Computed values

* anatase-phase TiO$_{2}$ in which zirconium replaces 3 of the titanium atoms in 8 formula units, one quasi-random cell, stress-free, space group P2: HSE06 on r2SCAN+rVV10 geometries (remark: not checked against measurements) calculated band gap 3.82 eV
* zinc metal (P6$_{3}$/mmc), inclusion of four cubically stacked layers on (0001), both faces together: RPBE on r2SCAN geometries (remark: not checked against measurements) fault energy 179 mJ/m²
* the reaction Si2H6* → 2 SiH3* on Si-terminated PtSi(011) (axes b < a < c): RPBE//rev-vdW-DF2 (remark: not checked against measurements) reaction energy (each species adsorbed separately) -1.53 eV
* L21 AlScPd$_{2}$, r2SCAN structure: r2SCAN+SOC (remark: the lattice has imaginary phonons at 295 K in one or more functionals) product ρλ of resistivity and mean free path (constant mean free path) 9.79 ×10⁻¹⁶ Ω m²
* Si$_{2}$N$_{2}$O/Si(001) interface, Si dangling bond (backed by three Si, a centre of the Pb family) near the interface, 0.8 Å into the Si from interface 1, total charge 0, reaction: Si• + H2 → Si-H + H: r2SCAN (remark: one path at one site in one model; the released atom ends up bonded, not free; an end point may not be fully relaxed; more than one step, with one saddle converged; the products have a lower arrangement; the same calculation in HSE06 missed its lab check) reverse barrier 0.71 eV
* Al$_{7}$BN$_{8}$ (Cm), In$_{\mathrm{B}}$ defect, an ordered alloy, in the growth that favours it most, with chemical potentials relative to the elements of 0 eV for In and -1.72 eV for B: r2SCAN with HSE06 band edges (remark: the host itself is unstable; the chemical potentials are unsure; not converged with the cell's size; not checked against measurements) formation energy with Fermi level at valence band top (charge 0) -1.26 eV, formation energy with Fermi level at valence band top (charge -1) 3.99 eV, formation energy with Fermi level at valence band top (charge -2) 8.41 eV, formation energy with Fermi level at valence band top (charge -3) 14.25 eV, formation energy with Fermi level at valence band top (charge -4) 19.56 eV, formation energy with Fermi level in mid gap -1.26 eV
* CH$_{3}$C(CH$_{2}$)CH$_{3}$ adsorbed on the Ru(10$\bar{1}$1) surface: r2SCAN+rVV10//rev-vdW-DF2 (remark: the same calculation in rev-vdW-DF2 missed its lab check on binding energies) harmonic free energy of adsorption at 10 Pa (200 °C) -0.63 eV, harmonic free energy of adsorption at 10 Pa (300 °C) -0.37 eV, harmonic free energy of adsorption at 10 Pa (400 °C) -0.10 eV
* α-cristobalite SiO2(101) with 4.9 single silanols per nm², Cl atom (in Cl3HMoO; bonded to Mo; one of 3 alike) of the adsorbed product of the step O-MoCl4* + H2O → O-MoCl3(OH)* + HCl (earlier: MoCl5 binds at O-H and loses Cl as HCl), coverage 0.61 per nm²: r2SCAN ΔSCF on r2SCAN+rVV10 geometries (remark: not checked against measurements; the product may have lower forms) core-level Cl 2p3/2 binding-energy shift (relative to Cl bonded to H in gaseous HCl) -2.76 eV, initial-state part of the Cl 2p3/2 shift (relative to Cl bonded to H in gaseous HCl) -0.11 eV, final-state (screening) part of the Cl 2p3/2 shift (relative to Cl bonded to H in gaseous HCl) -2.65 eV
* gallium mononitride, (H$_{\mathrm{i}}$–Ca$_{\mathrm{Ga}}$) defect complex, net spin 1 μB at charge +1 and 0 μB at charge 0: DD-r2SCAN (remark: such values missed their lab check) effective phonon energy (charge +1, along the +1/0 configuration coordinate) 32 meV, relaxation energy (charge 0, from the geometry of charge +1) 0.68 eV, Huang Rhys factor (charge 0, from the geometry of charge +1) 17, effective phonon energy (charge 0, along the +1/0 configuration coordinate) 35 meV, emission width at 0 K (electron capture at charge +1) 0.42 eV
* hcp cobalt metal, Re$_{\mathrm{Co}}$ defect: RPBE local moment on the solute -0.4 μB, change in the total moment from the defect -4.4 μB
* wet-etch step in which aqueous HF$_{2}$⁻ breaks the In-O bond of the In$_{2}$O$_{3}$ cluster model InF$_{2}$(H$_{2}$O)-OIn(OH)$_{2}$(H$_{2}$O), 3 further explicit waters, etchant at 1 mol/L, an alternative to the lowest path found, a path on which the metal first binds the new group: PBE0-D3(BJ)/SMD//B3LYP-D4 (remark: this method missed its lab check; the metal has fewer neighbors than in many solids, so may react far more easily than its film; the metal may hold too few waters; ωB97M-V's barriers on metals are below measured ones; forms with a further bridge, which can be much lower, were left out) Gibbs energy barrier at 25 °C (largest rise from the reactants or any minimum reached first) 47.8 kJ/mol
* gaseous SiF4(PMe3), name: tetrafluoro(trimethylphosphine)silicon: ωB97M-V without VV10//ωB97X-D3(BJ) (remark: not checked against measurements) mean static electronic polarizability 12.9 Å³
* a-InGaZnO$_{4}$ (low density, 5.24 g/cc), Zn atom (bonded to 4 O; to 5 O without the defect; 2.91 Å from the defect) at an O vacancy holding two H (charge +2; as one H on metal and a hydroxyl; the missing O was bonded to 2 In and 2 Zn; nearest metals In at 2.0 Å, In at 2.2 Å, Zn at 2.2 Å, Zn at 2.3 Å and Ga at 3.4 Å): r2SCAN (remark: such values missed their lab check; a learned potential made the glass) quadrupole coupling C_Q of ⁶⁷Zn -24.4 MHz, field-gradient asymmetry η 0.43
* Ir monomer on a pseudomorphic Cu monolayer supported on Ir(111): r2SCAN+rVV10 (remark: the added element's arrangement is assumed) energy change on exchange with a surface atom -1.708 eV
* S solute at the Σ13 (510)/[001] symmetrical tilt grain boundary of fcc Cu, one solute atom per 0.98 nm²: r2SCAN (remark: this method missed its lab check) segregation energy from a substitutional site in bulk Cu (negative if bound) (most stable site) -1.09 eV
* Ni(CH$_{3}$N(CH$_{2}$)CH$_{2}$CH$_{2}$N(CH$_{3}$)CH$_{3}$)Cl$_{2}$ on the mixed Al/Ni termination of NiAl(110): RPBE//rev-vdW-DF2 (remark: the same calculation in rev-vdW-DF2 missed its lab check; some starts fell apart, so it may be short-lived) formation energy (against Ni(s), CH4(g), NH3(g), HCl(g) and H2(g)) 7.43 eV
* tetragonal P42/nmc Hf$_{0.5}$Zr$_{0.5}$O$_{2}$ with Ga substituting 6.25% of the cation sites and charge-compensating vacancies on 1.56% of the O sites, clamped to the polar phase's (111) plane at -3% biaxial strain, in its own lowest orientation, one quasi-random Hf15Zr15Ga2O63 cell: r2SCAN+rVV10 (remark: not checked against measurements; the tetragonal cell is distorted, and is tetragonal only on average) shortest edge of the pseudocubic cell 5.070 Å, middle edge of the pseudocubic cell 5.081 Å, longest edge of the pseudocubic cell 5.258 Å
* formation of HF and Si(OH)(OSiH$_{3}$)$_{3}$ from SiF(OSiH$_{3}$)$_{3}$ and H$_{2}$O in aqueous solution, undissociated molecules at 1 mol/L in pure water, no explicit solvent: PBE0-D3(BJ)/SMD//B3LYP-D4 (remark: checked against only a few measurements; the continuum hydrates HF too weakly) Gibbs energy of reaction at 25 °C 30.5 kJ/mol
* Cu$_{4}$KAs$_{2}$ (R$\bar{3}$m), r2SCAN structure: PBEsol mean Fermi velocity 6.66 ×10⁵ m/s
* gas-phase dissociative electron attachment e⁻ + GeMe(NMe2) → Ge(NMe2)⁻ + CH3: ωB97M-V//ωB97X-D3(BJ) (remark: not checked against measurements; a ground state's spin is unsure) thermochemical threshold energy at 0 K 2.45 eV
* MoS$_{2}$ in the monolayer limit, one impact of a neutral 25 eV Ar atom, incident along the normal, aimed at a point 0.1 Å from the highest Mo atom, on a line that passes 1.77 Å from S at the top and 1.80 Å from S at the top, slab at 0 K, depths below the host's highest atom, negative above it: r2SCAN molecular dynamics (remark: one trajectory, not a mean) depth of the projectile (at 1.2 fs) -3.27 Å, depth of the projectile (at 7.1 fs) -2.62 Å, depth of the projectile (at 13.1 fs) -1.97 Å, depth of the projectile (at 19.4 fs) -1.33 Å, depth of the projectile (at 27 fs) -0.70 Å, depth of the projectile (at 38.4 fs) -0.18 Å
* monoclinic hafnium dioxide, Mo$_{\mathrm{i}}$ defect, charge +2, spin 1, about Ci symmetry, nucleus: Mo with 6 O at 2.05 to 2.37 Å and 2 Hf at 2.56 Å, part of the defect and with the most spin: DD-PBE0 on HSE06 geometries (remark: transition-metal guests' couplings missed their lab check; the ground state is unsure; the orbital term is left out, and may be large) isotropic ⁹⁵Mo hyperfine coupling a 65.7 MHz, axial ⁹⁵Mo hyperfine coupling b (A∥ = a + 2b) 12.5 MHz
* W(110) bearing 3.5 terrace Cl per nm², etch step *WOCl2 + *Cl → WOCl3(g) (the W is an adatom, and takes Cl from the terrace), 1.13 nm² cell: r2SCAN+rVV10 W-Cl distance at the transition state (a bond that the reaction forms) 2.55 Å, W-Cl distance at the transition state (a bond that the reaction breaks, shorter of two) 3.41 Å, W-Cl distance at the transition state (a bond that the reaction breaks, longer of two) 4.90 Å, lower bound on the transition state's imaginary frequency 43 cm-1
* dicobalt hexacarbonyl tert-butylacetylene adsorbed on bare cubic TaN(100), distorted, coverage 0.65 per nm², intact: rev-vdW-DF2 (remark: the same calculation in r2SCAN+rVV10 missed its lab check; partly dissociated, with a bond stretched by over 18%; the thin slab distorts; the surface is metastable, as it has a lower form) adsorption energy (negative if bound) -4.46 eV